First-principles data

r2SCAN meta-GGA run on Co3Ni(10-10) surface (P63/mmc, no. 194) finished: workfunction = 4.76 eV
r2SCAN+rVV10 run on SiAs2Se5 (P21/m, no. 11) finished: magnetic moment = 0.00 Bohr magnetons per atom
r2SCAN meta-GGA run on Ge2WO5 (P21/c, no. 14) finished: calculated energy gap = 3.10 eV
r2SCAN meta-GGA run on CdSc2S4 (Cmcm, no. 63) finished: crystal density = 3.86 g/cm3, E_compound − E_competing phases = 96 meV atom⁻¹, cohesive energy per atom = 4.72 eV/atom